At the r2SCAN level, trigonal Pd2IrSb6 (P-31m, trigonal) shows a Bader volume averaged over Ir sites of 24.0 Å3, a Bader volume averaged over Pd sites of 19.4 Å3 and a Bader volume averaged over Sb sites of 24.8 Å3.
According to r2SCAN, HfTi2InN (P4/mmm) has a Bader volume averaged over Hf sites of 15.4 Å3, a Bader volume averaged over Ti sites of 12.1 Å3, a Bader volume averaged over In sites of 26.9 Å3 and a Bader volume averaged over N sites of 12.1 Å3.
According to r2SCAN, tetragonal Ni14FeSb (P4/mmm, tetragonal) has a Bader volume averaged over Fe sites of 10.4 Å3, a Bader volume averaged over Ni sites of 10.9 Å3 and a Bader volume averaged over Sb sites of 15.3 Å3.
According to r2SCAN, rhombohedral UTh3Sr4N8 (R-3m, rhombohedral) has a Bader volume averaged over Sr sites of 18.1 Å3, a Bader volume averaged over Th sites of 19.5 Å3, a Bader volume averaged over U sites of 17.3 Å3 and a Bader volume averaged over N sites of 16.9 Å3.
According to r2SCAN, hexagonal ZnTi4C3 (P63/mmc, hexagonal) has a Bader volume averaged over Ti sites of 8.9 Å3, a Bader volume averaged over Zn sites of 21.8 Å3 and a Bader volume averaged over C sites of 12.8 Å3.
At the r2SCAN level, SrAu6Bi2 (Immm) shows a Bader volume averaged over Sr sites of 18.9 Å3, a Bader volume averaged over Au sites of 25.0 Å3 and a Bader volume averaged over Bi sites of 24.1 Å3.
According to r2SCAN, orthorhombic Ir2Zr7Te2 (Imm2, orthorhombic) has a Bader volume averaged over Zr sites of 17.2 Å3, a Bader volume averaged over Ir sites of 30.1 Å3 and a Bader volume averaged over Te sites of 31.8 Å3.
At the r2SCAN level, monoclinic NiHf2As (P21/m, monoclinic) shows a Bader volume averaged over Hf sites of 14.6 Å3, a Bader volume averaged over Ni sites of 17.7 Å3 and a Bader volume averaged over As sites of 21.3 Å3.
At the r2SCAN level, hexagonal Co7Sm2B3 (P6/mmm, hexagonal) shows a Bader volume averaged over Sm sites of 15.9 Å3, a Bader volume averaged over Co sites of 12.0 Å3 and a Bader volume averaged over B sites of 8.5 Å3.
According to r²SCAN+rVV10, rhombohedral SnCdAsP (R3m, rhombohedral) has a Bader volume averaged over Cd sites of 22.0 Å3, a Bader volume averaged over Sn sites of 24.8 Å3, a Bader volume averaged over As sites of 32.1 Å3 and a Bader volume averaged over P sites of 28.1 Å3.
According to r2SCAN, Pt5ZnP (P4/mmm) has a Bader volume averaged over Pt sites of 16.9 Å3, a Bader volume averaged over Zn sites of 9.9 Å3 and a Bader volume averaged over P sites of 10.7 Å3.
According to r2SCAN, trigonal HfAgLiCl6 (P-31c, trigonal) has a Bader volume averaged over Li sites of 3.6 Å3, a Bader volume averaged over Ag sites of 19.9 Å3, a Bader volume averaged over Hf sites of 11.5 Å3 and a Bader volume averaged over Cl sites of 29.4 Å3.
At the r2SCAN level, Bi12SiO20 (I23) shows a Bader volume averaged over Bi sites of 20.9 Å3, a Bader volume averaged over Si sites of 3.0 Å3 and a Bader volume averaged over O sites of 14.6 Å3.
At the r2SCAN level, orthorhombic Pu2FeBaN4 (Cmcm, orthorhombic) shows a Bader volume averaged over Ba sites of 23.6 Å3, a Bader volume averaged over Fe sites of 10.0 Å3, a Bader volume averaged over Pu sites of 17.3 Å3 and a Bader volume averaged over N sites of 14.1 Å3.
At the r²SCAN+U level, Pu4ZrO10 (R-3m) shows a Bader volume averaged over Pu sites of 15.1 Å3, a Bader volume averaged over Zr sites of 10.2 Å3 and a Bader volume averaged over O sites of 12.1 Å3.
At the r2SCAN level, orthorhombic Al5Cu5Sr2 (Amm2, orthorhombic) shows a Bader volume averaged over Sr sites of 19.9 Å3, a Bader volume averaged over Cu sites of 23.5 Å3 and a Bader volume averaged over Al sites of 12.4 Å3.
At the r2SCAN level, monoclinic Ag2CuLa8 (C2/m, monoclinic) shows a Bader volume averaged over La sites of 30.3 Å3, a Bader volume averaged over Cu sites of 29.5 Å3 and a Bader volume averaged over Ag sites of 33.8 Å3.
According to r²SCAN+rVV10, tetragonal AlGaNa2Se4 (I-4, tetragonal) has a Bader volume averaged over Na sites of 10.5 Å3, a Bader volume averaged over Ga sites of 14.3 Å3, a Bader volume averaged over Al sites of 6.2 Å3 and a Bader volume averaged over Se sites of 40.9 Å3.
At the r2SCAN level, hexagonal Pt2YSrAs2 (P63/mmc, hexagonal) shows a Bader volume averaged over Sr sites of 18.7 Å3, a Bader volume averaged over Y sites of 14.8 Å3, a Bader volume averaged over Pt sites of 26.3 Å3 and a Bader volume averaged over As sites of 22.9 Å3.
According to r2SCAN, tetragonal Ga2NiHf (I4mm, tetragonal) has a Bader volume averaged over Hf sites of 14.1 Å3, a Bader volume averaged over Ni sites of 14.5 Å3 and a Bader volume averaged over Ga sites of 15.6 Å3.
According to r²SCAN+U, monoclinic Pu2F5 (C2/c, monoclinic) has a Bader volume averaged over Pu sites of 18.6 Å3 and a Bader volume averaged over F sites of 13.2 Å3.
According to r2SCAN, orthorhombic SnAuSc4N (Cmcm, orthorhombic) has a Bader volume averaged over Sc sites of 11.6 Å3, a Bader volume averaged over Au sites of 37.2 Å3, a Bader volume averaged over Sn sites of 38.8 Å3 and a Bader volume averaged over N sites of 14.1 Å3.
At the r2SCAN level, rhombohedral Al2CuBa (R-3m, rhombohedral) shows a Bader volume averaged over Ba sites of 31.7 Å3, a Bader volume averaged over Cu sites of 27.9 Å3 and a Bader volume averaged over Al sites of 19.8 Å3.
At the r2SCAN level, monoclinic InPd6Ca2B (C2/m, monoclinic) shows a Bader volume averaged over Ca sites of 14.6 Å3, a Bader volume averaged over Pd sites of 21.9 Å3, a Bader volume averaged over In sites of 21.8 Å3 and a Bader volume averaged over B sites of 6.0 Å3.
According to r2SCAN, La3TlC (Pm-3m) has a Bader volume averaged over La sites of 25.7 Å3, a Bader volume averaged over Tl sites of 48.7 Å3 and a Bader volume averaged over C sites of 18.3 Å3.
According to r²SCAN+rVV10, SrAg2GeSe4 (Pmn21) has a Bader volume averaged over Ag sites of 23.6 Å3, a Bader volume averaged over Sr sites of 21.5 Å3, a Bader volume averaged over Ge sites of 15.2 Å3 and a Bader volume averaged over Se sites of 32.8 Å3.
At the r2SCAN level, Zr2NbRu3 (Cmmm) shows a Bader volume averaged over Zr sites of 12.8 Å3, a Bader volume averaged over Nb sites of 13.9 Å3 and a Bader volume averaged over Ru sites of 20.3 Å3.
According to r2SCAN, triclinic Cr2PdNa2O8 (P-1, triclinic) has a Bader volume averaged over Na sites of 8.5 Å3, a Bader volume averaged over Pd sites of 18.9 Å3, a Bader volume averaged over Cr sites of 7.1 Å3 and a Bader volume averaged over O sites of 15.9 Å3.
According to r2SCAN, tetragonal Sn2InLa5 (I4/mcm, tetragonal) has a Bader volume averaged over La sites of 28.1 Å3, a Bader volume averaged over In sites of 37.1 Å3 and a Bader volume averaged over Sn sites of 43.5 Å3.
At the r2SCAN level, rhombohedral Co16VY2 (R3m, rhombohedral) shows a Bader volume averaged over Y sites of 14.0 Å3, a Bader volume averaged over V sites of 10.2 Å3 and a Bader volume averaged over Co sites of 12.7 Å3.
According to r2SCAN, monoclinic Zn3Ir2Y2 (C2/m, monoclinic) has a Bader volume averaged over Y sites of 15.4 Å3, a Bader volume averaged over Ir sites of 25.2 Å3 and a Bader volume averaged over Zn sites of 16.1 Å3.
According to r2SCAN, tetragonal In2AgLa3 (P4/mmm, tetragonal) has a Bader volume averaged over La sites of 26.0 Å3, a Bader volume averaged over Ag sites of 30.2 Å3 and a Bader volume averaged over In sites of 35.4 Å3.